According to vdW-DF-cx, an atomically thin sheet of NiGa2S4 (nickel gallium sulfide) (P-3m1) (1 monolayer) (remark: doubtful: the smearing may have much effect on the result) has a density of states within about 0.2 eV of the Fermi energy of 0.483 states/eV per atom, a spin polarization near the Fermi level of -24.72 % and a largest on-site spin moment of 0.973 μ_B.
According to DFT-PBE, the (11-20) surface of CrN (chromium nitride) (P-6m2) (t_film = 8.0 Å) has a vacuum work function of 4.22 eV.
According to HSE06@PBE, alpha-quartz silica has a computed largest gap near E_F of 7.673 eV and a computed occupied-unoccupied gap of 7.673 eV. Experiment gives it a band gap of 8.9 eV (hexagonal, direct).
According to DFT-PBEsol, the (100) surface of IrCoGeSi (P21) (18.8 Å film) (remark: doubtful: it includes the strain energy of another functional's geometry) has a γ_surf of 1.52 J m-2.
At the DFT-PBEsol level, a (100)-oriented film of ordered W0.5Mo0.5Si2 (approximately 8 Å in thickness, {001}-oriented with respect to the parent tetragonal axes) shows a density of states within about 0.2 eV of the Fermi energy of 0.560 states/eV per atom.
According to DFT-PBE, germanium at a substitutional site in fcc indium (substitution level 1/27) has a lattice constant a of 4.765 Å, a ⟨d_NN⟩ (dopant site, 12-fold coordination) of 3.308 Å and a per-atom volume change ΔV/V_0 of -1.063 %.
At the HSE06@PBE level, the (11-20) surface of Ba2PCl (R-3m) (t_film = 9.2 Å) shows a CBM depth below vacuum of 1.60 eV.
According to DFT-PBE, the (100) surface of orthorhombic osmium diboride (t_film = 8.7 Å) has a γ_surf of 2.40 J m-2.